* gas-phase reaction MgEt2 + NH3 → MgEt(NH2) + C2H6: CCSD(T)//PBE0-D3(BJ) (remark: not checked against measurements; the barrier from the reactants' complex may be much higher) one-step activation enthalpy at 298 K relative to the separated reactants 5.6 kJ mol⁻¹
* Si–C bond cleavage in the SiC or SiCO cluster model SiF3-CH(SiH3)2 by HF in aqueous solution, 3 further explicit waters, etchant at 1 mol/L, associative path: ωB97M-V/SMD//B3LYP-D4 (remark: this method missed its lab check) electronic energy of the reactant complex relative to the isolated reactants -24.0 kJ mol⁻¹, electronic energy ΔE of transition state 1 (hydrogen transfer and Si–F bond formation) referenced to the free reactants -19.7 kJ mol⁻¹, electronic energy change on forming the intermediate adduct from the isolated reactants -52.7 kJ mol⁻¹, electronic energy of the second transition state relative to the separated reactants (Si-O forms, Si-C breaks and 2 H transfers) 94.7 kJ/mol, electronic energy of the exit-channel complex relative to the separated-reactant asymptote -127.3 kJ mol⁻¹
* non-crystalline InGaZnO4 formed by cooling at 3 kelvin per picosecond, O atom (bonded to 2 In and 1 Zn; 3.90 Å from the defect) at an O vacancy holding one H (charge -1; as H on metal; the missing O was bonded to 2 In and 1 Ga; nearest metals Ga at 1.7 Å, In at 1.8 Å, In at 2.2 Å, Ga at 3.3 Å and Zn at 3.5 Å): HSE06 on r2SCAN geometries (remark: such values missed their lab check; a learned potential made the glass; it may ionize in a larger cell; metals trap two of the electrons, and in HSE06 such forms are almost never as stable as charge +1) C_Q(¹⁷O) 5.45 MHz
* one added water molecule (whole or as two hydroxyls) in amorphous In-Ga-Zn oxide (In:Ga:Zn = 1:1:4), mean over sites beside voids, Fermi level at the conduction band minimum, against water vapour: DD-PBE0 (remark: a learned potential made the glass; not checked against measurements, and a related check on crystals missed; without dispersion) formation energy (charge 0, as two hydroxyls) -1.09 eV, formation energy (charge 0, as a whole molecule) -0.39 eV